First-principles data

Formula, Case, Functional, Remark, Result
product complex of the gas-phase abstraction Ni(tmeda)Cl2 + NH2 → Ni(CH3N(CH3)CH2CHN(CH3)CH3)Cl2 + NH3, doublet; tmeda: tetramethylethylenediamine, ωB97X-D3(BJ), spin-contaminated, C-H distance (bond that the reaction breaks) 3.53 Å; C-H Mayer bond order (bond that the reaction breaks) 0.00; N-H distance (bond that the reaction forms) 1.01 Å; N-H Mayer bond order (bond that the reaction forms) 0.97
transition state of the gas-phase abstraction MoO2(acac)2 + CH3 → MoO2(CH3C(O)CHC(CH2)O)(acac) + CH4, doublet path; acac: acetylacetonate, ωB97X-D3(BJ), -, C-H distance (breaking bond) 1.29 Å; C-H Mayer bond order (breaking bond) 0.56; C-H distance (forming bond) 1.41 Å; C-H Mayer bond order (forming bond) 0.48